Computed values

Compound; Symmetry; Case; Method; Remark; Result
AsCa₂HgN; P4/mmm, no. 123; -; rVV10; -; electronic DOS in a window of about ±0.2 eV centered on the Fermi energy 0.295 states/eV per atom
Cu₂P₂Y; P3̄m1, no. 164; -; TPSS; -; electronic DOS in a window of about ±0.2 eV centered on the Fermi energy 0.476 states/eV per atom
Pt2NiGe; Fmmm; -; LDA; doubtful: the average over energy may be far from the value at the Fermi level itself, and can even change the other way; electronic DOS in a window of about ±0.2 eV centered on the Fermi energy 0.375 states/eV per atom
CaGe₂Zn₂; I4/mmm, no. 139; on the lattice of CaCu2Zn2; LDA (VWN); -; electronic DOS in a window of about ±0.2 eV centered on the Fermi energy 0.315 states/eV per atom
Ni₃W; P6₃/mmc, no. 194; on the lattice of WIr3; AM05; doubtful; electronic DOS in a window of about ±0.2 eV centered on the Fermi energy 0.972 states/eV per atom
AuCa₄Zn; P4/mmm, no. 123; -; optB88-vdW; -; electronic DOS in a window of about ±0.2 eV centered on the Fermi energy 0.904 states/eV per atom
fcc iridium; -; +1.6% biaxial strain in the (111) plane, other dimensions held; HSEsol; -; "electronic DOS in a window of about ±0.2 eV centered on the Fermi energy 0.751 states/eV per atom; Fermi-surface average of vF 9.212 10⁵ m/s"
CuGa₅Hf; P4/mmm, no. 123; -; HSE06; doubtful: the k-mesh, or the interpolation on it, may be too coarse; electronic DOS in a window of about ±0.2 eV centered on the Fermi energy 0.304 states/eV per atom